We ran rev-vdW-DF2 on Mo((CH3)3CN)2(N(CH3)2)2* → Mo(CH3C(CH2)(CH3)N)((CH3)3CN)(N(CH3)2)2* + H* on Mo(321) with 9.0 NH/nm² preadsorbed (supercell area of 1.67 nm²) (remark: the barrier may be far too high, as the path may not begin at the reactant's lowest pose; the search may have missed a lower arrangement of the layer) and found that its C-H distance in the transition state (breaking bond) is 1.54 Å, its magnitude of the transition state's imaginary frequency (rigid slab) is 1114 cm-1, its net Bader charge on the adsorbate in the transition state is -0.39 e and its zero-point correction to the forward barrier is -0.27 eV.

When the surface step Pt(CH2CHCH2)* + O* → Pt(CH2CCH2)* + OH* on the (111) face of platinum is calculated with rev-vdW-DF2, the C-H distance in the transition state (breaking bond) is 1.33 Å, the H-O distance in the transition state (forming bond) is 1.30 Å, the magnitude of the transition state's imaginary frequency (rigid slab) is 1403 cm-1, the net Bader charge on the adsorbate in the transition state is -0.50 e and the zero-point correction to the forward barrier is -0.19 eV.

When CCHCHCHCC* dissociation to CCCHCHCC* + H* at the (100) surface of iridium is calculated with rev-vdW-DF2, the C-H distance in the transition state (breaking bond) is 1.41 Å, the magnitude of the transition state's imaginary frequency (rigid slab) is 673 cm-1, the net Bader charge on the adsorbate in the transition state is -0.95 e and the zero-point correction to the forward barrier is -0.12 eV.

We ran rev-vdW-DF2 on the reaction Rh(EtCp)(chd)* → Rh(cyclo[C(CHCH3)CHCHCHCH])(chd)* + H* on Rh(111) precovered with 7.6 CO per nm² (1.57 nm² cell, chd: 1,3-cyclohexadiene) and found that its C-H distance in the transition state (breaking bond) is 1.53 Å, its magnitude of the transition state's imaginary frequency (rigid slab) is 923 cm-1, its net Bader charge on the adsorbate in the transition state is 0.61 e and its zero-point correction to the forward barrier is -0.14 eV.

When the reaction Sc(Me-amd)Cp2* → Sc(CH3NC(CH3)NCH2)Cp2* + H* on Al/Sc-terminated Al3Sc(111) precovered with 6.9 H per nm² (2.03 nm² cell, Me-amd: N,N'-dimethylacetamidinate) is calculated with rev-vdW-DF2 (remark: the search may have missed a lower arrangement of the layer), the C-H distance in the transition state (breaking bond) is 2.09 Å, the magnitude of the transition state's imaginary frequency (rigid slab) is 57 cm-1, the net Bader charge on the adsorbate in the transition state is -0.50 e and the zero-point correction to the forward barrier is -0.17 eV.

We ran rev-vdW-DF2 on the reaction Co(iPr-dad)* → Co(CH3CH(CH3)NCHCNCH(CH3)CH3)* + H* on Co/Si-terminated CoSi2(110) (iPr-dad: 1,4-diisopropyl-1,4-diazabutadiene) (remark: the barrier may be too low, as DFT didn't follow the whole path; the barrier may be far too high, as the path may not begin at the reactant's lowest pose) and found that its C-H distance in the transition state (breaking bond) is 1.55 Å, its magnitude of the transition state's imaginary frequency (rigid slab) is 678 cm-1, its net Bader charge on the adsorbate in the transition state is -1.42 e and its zero-point correction to the forward barrier is -0.16 eV.

We ran rev-vdW-DF2 on the reaction Cu(P(CH3)3)(acac)* → Cu(CH3C(O)CHC(CH2)O)(P(CH3)3)* + H* on Al-terminated θ-CuAl2(001) precovered with 5.5 C2H5 per nm² (1.83 nm² cell, acac: acetylacetonate) (remark: the surface itself rearranges; the layer rearranges into a higher form than its reference, and a lower one may exist) and found that its C-H distance in the transition state (breaking bond) is 1.60 Å, its magnitude of the transition state's imaginary frequency (rigid slab) is 1220 cm-1, its net Bader charge on the adsorbate in the transition state is -3.25 e and its zero-point correction to the forward barrier is -0.14 eV.

When the reaction CH3CH* → CH3C* + H* on Si/Ti-terminated C54-TiSi2(131) (axes a < b < c) is calculated with rev-vdW-DF2, the C-H distance in the transition state (breaking bond) is 1.64 Å, the magnitude of the transition state's imaginary frequency (rigid slab) is 1067 cm-1, the net Bader charge on the adsorbate in the transition state is -1.45 e and the zero-point correction to the forward barrier is -0.14 eV.

When the splitting of surface-bound Ni(CH2CHCH2)2 into surface-bound Ni(CH2CHCH2)(CH2CHCH) and H on the Al/Ni-terminated (110) face of NiAl already carrying 2.1 CH2CHCH2 adsorbates per square nanometer (supercell area of 0.94 nm²) is calculated with rev-vdW-DF2, the C-H distance in the transition state (breaking bond) is 1.52 Å, the magnitude of the transition state's imaginary frequency (rigid slab) is 699 cm-1, the net Bader charge on the adsorbate in the transition state is -0.59 e and the zero-point correction to the forward barrier is -0.15 eV.